Computed values

| crystal | case | theory | remark | result |
|---|---|---|---|---|
| Cl-terminated Ge(111) (one Cl per top Ge atom) with 4.8 Cl per nm² additionally adsorbed | 1.25 nm² cell | r²SCAN+rVV10 | a rebuilt layer, which a real surface needn't reach; this method missed its lab check on level shifts | shift of the vacuum level from the unmodified surface, relative to the potential deep in the slab 0.00 eV |
| elementary step Ir(cyclo[CCHCHCHCH])(ads) → Ir(ads) + cyclo[CCHCHCHCH](ads) on the Ir(100) surface | - | rev-vdW-DF2 | this method missed its lab check; an adsorbate's ring lies on the surface, and has nearly left its metal | E_a from the adsorbed reactant 0.52 eV |